Computed values

Calculations on ZrO2(110) [P21/c] covered by Nd(0001) [P63/mmc] with r2SCAN+rVV10 (remark: this method failed a lab check: work of separation) yield an interfacial work of separation of 1.74 J/m2.

Calculations on a film of TaSb2(20-1) [C2/m] on K2MgH4(001) [I4/mmm] with r2SCAN+rVV10 with HSE06 band edges (remark: this method failed a lab check: a barrier's change between two metals on one substrate) yield an electron injection barrier of 4.05 eV and a hole injection barrier of 0.557 eV.

Calculations on AlF3(11-20) [R-3c] covered by RuB2(110) [Pmmn] with r2SCAN+rVV10 yield a minimum distance across the interface d_min of 1.50 Å and an interfacial dipole energy of -1.77 eV.

Calculations on Pt on BAs(110) with r2SCAN with HSE06 band edges (remark: this method failed a lab check: a barrier's change between two contacts on one III–V crystal; this method failed a lab check: a barrier's change between two nitrides or other such compounds on Si or Ge) yield an electron injection barrier of 1.37 eV and a hole injection barrier of 0.390 eV.

Calculations on GeTe(110) [Fm-3m] covered by InNbO4(110) [P2/c] with r2SCAN+rVV10 yield an interfacial work of separation of 0.599 J/m2, a minimum distance across the interface d_min of 1.87 Å and an interfacial dipole energy of -0.236 eV.

Calculations on a Mo/BP(001) Schottky contact with r2SCAN with HSE06 band edges (remark: this method failed a lab check: a barrier's change between two contacts on one III–V crystal; this method failed a lab check: a barrier's change between two nitrides or other such compounds on Si or Ge) yield an electron injection barrier of 1.57 eV and a hole injection barrier of 0.375 eV.

Calculations on Im-3m Nb(110) on Amm2 BaTiO3(010) with r2SCAN+rVV10 with HSE06 band edges (remark: this method failed a lab check: a barrier's change between two metals on one substrate) yield an electron injection barrier of 0.157 eV and a hole injection barrier of 3.36 eV.

Calculations on a film of PtGe2(010) [Pnnm] on BeSiN2(100) [Pna21] with r2SCAN+rVV10 with HSE06 band edges (remark: this method failed a lab check: a barrier's change between two metals on one substrate) yield an electron injection barrier of 3.82 eV and a hole injection barrier of 2.68 eV.